DFT results

Task: estimate the SevenNet-0 (machine-learned potential) result for PbLaN (P4/nmm).
Answer: bulk modulus K 22 GPa

Task: estimate the PBEsol result for In$_3$GaAl$_2$As$_6$ (Cm).
Answer: bulk modulus K 64 GPa

Q: What does PET-OMAD-S (machine-learned potential) give for ordered In$_{0.8}$Al$_{0.2}$P$_{0.2}$Sb$_{0.8}$ (Imm2)?
A: The bulk modulus K is 46 GPa.

Task: estimate the HSE06 result for HfVSb (I4/mmm).
Answer: bulk modulus K 141 GPa